Simulation summary

crystal, case, method, remark, result
H-elimination step cyclo[C(CH₂CH₃)(O)CHCHCHCH]* → cyclo[C(CH₂CH₃)(O)CHCCHCH]* + H* on an Rh(211) slab, -, harmonic transition-state theory on r²SCAN+rVV10//rev-vdW-DF2, the same calculation in rev-vdW-DF2 missed its lab check on barriers; the slab's lower magnetic state isn't used, base-10 logarithm of the forward reaction rate constant in s⁻¹ at 200 °C 6.7; base-10 logarithm of the forward reaction rate constant in s⁻¹ at 300 °C 7.8; base-10 logarithm of the forward reaction rate constant in s⁻¹ at 400 °C 8.6; base-10 logarithm of the per-site reverse rate constant in s⁻¹ at 300 °C and unit coverages 6.8
reaction Rh(acac)2* + H* → Rh(acac)* + Hacac* on Al/Rh-terminated RhAl(110), "Hacac: acetylacetone (enol), acac: acetylacetonate", harmonic transition-state theory on r²SCAN+rVV10//rev-vdW-DF2, "the same calculation in rev-vdW-DF2 missed its lab check on barriers; the barrier may be far too high, as the path may not begin at the reactant's lowest pose; only an estimate, as no saddle converged", "log₁₀(k1/s⁻¹), forward step, per site with θ = 1 for each adsorbed reactant, T = 200 °C -6.4; log₁₀(k1/s⁻¹), forward step, per site with θ = 1 for each adsorbed reactant, T = 300 °C -2.9; log₁₀(k1/s⁻¹), forward step, per site with θ = 1 for each adsorbed reactant, T = 400 °C -0.5; base-10 logarithm of the per-site reverse rate constant in s⁻¹ at 300 °C and unit coverages 1.7"